Computed values

[r²SCAN] non-crystalline InGaZnO4 formed by cooling at 270 kelvin per picosecond, Ga atom (bonded to 4 O; 3.94 Å from the defect) at interstitial H (charge -1; as a hydroxyl; nearest metals In at 2.6 Å, In at 2.7 Å, Ga at 2.8 Å, In at 2.8 Å and In at 3.0 Å) (remark: not checked against measurements; a learned potential made the glass; metals trap two of the electrons, and in HSE06 such forms are almost never as stable as charge +1; includes a lasting rearrangement of the glass; without the cell's charged background, about 0.2 eV higher per unit of positive charge; with the core hole its sign may differ): initial-state ΔBE(Ga 1s) vs. the Ga mean in the defect-free film = 0.16 eV, initial-state Ga 1s core-level binding energy shift relative to the same atom in the defect-free structure = -0.35 eV
[r²SCAN] a-In-Ga-O (cation ratio In:Ga = 3:1), Ga atom (neighbours O at 1.81, 1.84, 1.85 and 1.92 Å; nearest metal In at 3.09 Å; 2.06 Å from the defect) at an O vacancy (charge +2; the missing O was bonded to 1 In and 2 Ga; nearest metals Ga at 2.1 Å, In at 2.3 Å, Ga at 2.8 Å, In at 3.4 Å and Ga at 3.4 Å) (remark: not checked against measurements; a learned potential made the glass; includes a lasting rearrangement of the glass; without the cell's charged background, about 0.2 eV higher per unit of positive charge; with the core hole its sign may differ): initial-state ΔBE(Ga 1s) vs. the Ga mean in the defect-free film = 0.38 eV, initial-state Ga 1s core-level binding energy shift relative to the same atom in the defect-free structure = 0.46 eV